Simulation summary

Q: What does GGA-PBEsol give for the (11-20) face of intermetallic Co3NiAl3 (R3m) (film thickness 4.0 Å)?
A: The average distance from each atom to its closest neighbor is 2.358 angstrom, the vertical distance between the film's topmost and bottommost nuclei is 3.057 angstrom and the shortest interatomic distance d_min is 2.235 angstrom.

Task: estimate the GGA-PBEsol result for Bi_Se in La2OSeF2 (R-3m) (with 16.7% bismuth) (remark: doubtful: the moment doesn't fit the electron count, so bands are partly filled on this k-mesh).
Answer: M_tot per cell 0.750 μ_B and largest local spin magnetic moment μ_spin 0.324 μ_B